- monoclinic HfO2 (P21/c), interstitial Mo, charge +2, spin 1, about Ci symmetry, nucleus: Hf with 7 O at 2.03 to 2.25 Å, 3.3 Å from the atom with the most spin, mean of 2 alike: r²SCAN on HSE06 geometries (remark: hardly checked against measurements for such a metal; the ground state is unsure; the isotropic part lacks core polarization) isotropic ¹⁷⁷Hf hyperfine coupling a 2.26 MHz, axial ¹⁷⁷Hf hyperfine coupling b (A∥ = a + 2b) 0.11 MHz